First-principles data

1. bixbyite In2O3 in Ia-3, Mn on In's site, C2-symmetric In site, charge +1, 3 unpaired electrons: HSE06 minimum principal value of the onsite force-constant tensor Φ<sub>ii</sub> of the manganese atom 19.7 eV/Å², on-site IFC of Mn (intermediate axis) 21.3 eV/Å², largest eigenvalue of the on-site force-constant matrix of Mn 23.0 eV/Å²
2. zinc-blende gallium arsenide in F-43m, Mn<sub>i</sub>, charge state +2, 5 unpaired electrons: PBEsol onsite force constant Φ<sub>ii</sub> of the manganese atom along any direction 5.5 eV/Å²